{"formula": "Sn₄Sb₃Te", "sg": "Cmmm", "case": "neutral Vac_Sn defect (next to 5 Sb and 1 Te), 32 atoms per supercell, pure elements as reference", "xc": "LDA", "E_f [eV]": 1.06}
{"formula": "LiYbCu₂P₂", "sg": "P3̄m1", "case": "neutral P_Cu defect, 24 atoms per supercell, pure elements as reference", "xc": "SevenNet-l3i5 (machine-learned potential)", "E_f [eV]": 1.03}
{"formula": "TiCrIr₆", "sg": "P6̄m2", "case": "neutral Cr_Ir defect (site 2 of 2), 24 atoms per supercell, pure elements as reference", "xc": "HSE06", "remark": "doubtful: it includes the strain energy of another functional's geometry", "E_f [eV]": -1.09}
{"formula": "In₃GaTeS₃", "sg": "Pm", "case": "neutral S_Te defect, 32 atoms per supercell, pure elements as reference", "xc": "HSE06", "remark": "doubtful: it includes the strain energy of another functional's geometry", "E_f [eV]": -0.67}
{"formula": "In5GaSb6", "sg": "P1", "case": "neutral In vacancy (site 1 of 3), 36-atom cell, from the pure elements", "xc": "PET-OMat-S (machine-learned potential)", "E_f [eV]": 2.02}
{"formula": "Sc₆ZrS₈", "sg": "Fm3̄m", "case": "neutral Zr_Sc defect, 30 atoms per supercell, pure elements as reference", "xc": "r²SCAN", "E_f [eV]": 1.02}
{"formula": "Pb8S3Se3Te2", "sg": "Pm", "case": "neutral Pb vacancy (site 3 of 8), 32-atom cell, from the pure elements", "xc": "r²SCAN", "remark": "doubtful: the cells may differ in a second way, such as a distortion that only some of them made, so their differences needn't come from the stated change", "E_f [eV]": 2.32}
{"formula": "GaAl₂As₃", "sg": "Cmc2₁", "case": "neutral Vac_As defect (next to 3 Al and 1 Ga), 72 atoms per supercell, pure elements as reference", "xc": "PBEsol", "remark": "doubtful", "E_f [eV]": 3.56}
{"formula": "Cd4Zn2Se5Te", "sg": "Cm", "case": "neutral Zn vacancy (next to 3 Se and 1 Te), 36-atom cell, from the pure elements", "xc": "r²SCAN", "E_f [eV]": 3.42}
{"formula": "MgRh₂Pt", "sg": "P4/mmm", "case": "neutral Vac_Pt defect, 32 atoms per supercell, pure elements as reference", "xc": "rMS-RPBEl", "remark": "doubtful: it includes the strain energy of another functional's geometry", "E_f [eV]": 2.74}
{"formula": "NaSrCuF₆", "sg": "P312", "case": "neutral Vac_F defect, 27 atoms per supercell, pure elements as reference", "xc": "r2SCAN+rVV10", "E_f [eV]": 2.62}
{"formula": "CuC₄N₂H₄Cl₂", "case": "neutral C_N defect in a sheet, 26 atoms per supercell, pure elements as reference", "xc": "r²SCAN", "E_f [eV]": 0.93}
{"formula": "Zr₂Te", "sg": "C2/m", "case": "neutral Vac_Zr defect (next to 5 Te and 8 Zr), 36-atom supercell, Zr-rich conditions", "xc": "MACE-MPA-0 (machine-learned potential)", "E_f [eV]": 1.49}
{"formula": "Al4ZrTiO10", "sg": "Amm2", "case": "neutral Al vacancy (site 1 of 2), 48-atom cell, from the pure elements", "xc": "HSE06", "E_f [eV]": 12.93}
{"formula": "PtPd₄Cu₃", "sg": "Pmma", "case": "neutral Pt_Cu defect (site 1 of 3), 32 atoms per supercell, pure elements as reference", "xc": "BEEF-vdW", "remark": "doubtful: it includes the strain energy of another functional's geometry", "E_f [eV]": 0.37}
{"formula": "VPd4Ni3Ge4", "sg": "Amm2", "case": "neutral V interstitial, 36-atom cell, from the pure elements", "xc": "r²SCAN", "remark": "doubtful", "E_f [eV]": 1.95}
{"formula": "Sc₃S₄", "sg": "I4/mmm", "case": "neutral Vac_S defect (4-fold site), 35-atom supercell, Sc-rich conditions", "xc": "HSE06", "remark": "doubtful: it includes the strain energy of another functional's geometry", "E_f [eV]": 0.87}
{"formula": "Zr5Rh2Pt", "sg": "Fmmm", "case": "neutral Pt-on-Zr antisite (15-fold site), 32-atom cell, from the pure elements", "xc": "HSE06", "remark": "doubtful: it includes the strain energy of another functional's geometry", "E_f [eV]": -1.27}
{"formula": "CuTe2Se2", "sg": "P-1", "case": "neutral Se-on-Te antisite, 30-atom cell, from the pure elements", "xc": "r²SCAN", "E_f [eV]": 0.07}
{"formula": "Si₈C₇Ge", "sg": "Pmm2", "case": "neutral Vac_C defect (site 3 of 5), 32 atoms per supercell, pure elements as reference", "xc": "PBEsol", "remark": "doubtful", "E_f [eV]": 1.86}
{"formula": "MgHfAl₂", "sg": "P4/mmm", "case": "neutral Mg_Hf defect, 32 atoms per supercell, pure elements as reference", "xc": "PBEsol", "E_f [eV]": 1.36}
{"formula": "Sc₂NbZn", "sg": "P4/mmm", "case": "neutral Sc_Nb defect, 32 atoms per supercell, pure elements as reference", "xc": "PET-OMat-S (machine-learned potential)", "E_f [eV]": -0.16}
{"formula": "Zn₆S₅Se", "sg": "C222", "case": "neutral Seᵢ defect, 24 atoms per supercell, pure elements as reference", "xc": "MACE-MPA-0 (machine-learned potential)", "E_f [eV]": 2.58}
{"formula": "Cu₂AsO₄", "sg": "I4₁/amd", "case": "neutral Vac_Cu defect, 28 atoms per supercell, pure elements as reference", "xc": "r²SCAN", "E_f [eV]": -0.08}